DFT results

- perovskite compound NaTaO3, (001) epilayer, -2% equibiaxial strain, Pnma: r2SCAN+rVV10 (remark: not checked against measurements) average Na bond length 2.455 Å, min. Na bond length 2.315 Å, effective coordination number of Na 7.2, maximum Na displacement from the ideal position 0.16 Å, average Ta bond length 1.969 Å, min. Ta bond length 1.959 Å